Within DFT-r2SCAN, Zn at the Σ13 (320)[001] symmetric tilt grain boundary in fcc Cu (one solute atom per 0.69 nm²) (remark: not checked against measurements) is found to have a ΔE_seg,FS from substitutional bulk Cu, minimum-energy site on either fracture surface, negative if bound of -0.32 eV.